Computed values

compound  space group  system  functional  remark  result
TiSiO4  R-3m  -  GGA-PBE  doubtful  direction-averaged hole mass mh (harmonic mean) 1.732 mₑ
Ti2ZrPb3O9  P4mm  -  PBE+U  -  direction-averaged hole mass mh (harmonic mean) 0.599 mₑ
GaPSe4  I-4  -  RPBE  doubtful  direction-averaged hole mass mh (harmonic mean) 1.029 mₑ
InGa2Al2As5  Cm  +2% biaxial strain in the (001) plane, other dimensions held  r²SCAN+D3(BJ)  -  direction-averaged hole mass mh (harmonic mean) 0.156 mₑ
ZnSnO3  R3c  -  PW91  doubtful  direction-averaged hole mass mh (harmonic mean) 2.429 mₑ
Na2Zn2O3  P43212  -1% biaxial strain in the (100) plane  GGA-PBEsol  -  direction-averaged hole mass mh (harmonic mean) 0.922 mₑ; energy difference ΔE with respect to the unstrained lattice 1.057 meV per atom; half-trace of the in-plane stress tensor (compression negative) -1.174 GPa
GaAgSiO4  I2_12_12_1  at 3 GPa  GLLB-SC  -  direction-averaged hole mass mh (harmonic mean) 1.735 mₑ
In8Te3Se3S2  Pm  -  PBE+D3(BJ)  -  direction-averaged hole mass mh (harmonic mean) 0.132 mₑ
Bi2PbTe4  -  2D slab  GGA-PBEsol  -  direction-averaged hole mass mh (harmonic mean) 0.230 mₑ; in-plane ⟨Y2D⟩ 69.73 N/m
GaInO3  R-3  -  GGA-PBEsol  -  direction-averaged hole mass mh (harmonic mean) 1.711 mₑ
ScGa2N3  Cm  -  GGA-PBE  -  direction-averaged hole mass mh (harmonic mean) 0.827 mₑ
CsSrBr3  P1  at 1 GPa  PBE+D3(BJ)  doubtful  direction-averaged hole mass mh (harmonic mean) 1.643 mₑ
MgCd2Se3  P3m1  -  GGA-PBE  -  direction-averaged hole mass mh (harmonic mean) 0.268 mₑ
GaYInScN4  P2/m  +1.6% uniaxial strain along [100]  GLLB-SC  -  direction-averaged hole mass mh (harmonic mean) 0.563 mₑ
ScBiAu2O4  P-3m1  on the lattice of Au2BiGaO4  mBJ  -  direction-averaged hole mass mh (harmonic mean) 0.520 mₑ
scheelite-type W2LaNaO8  I-4  -  r²SCAN+rVV10  -  direction-averaged hole mass mh (harmonic mean) 2.507 mₑ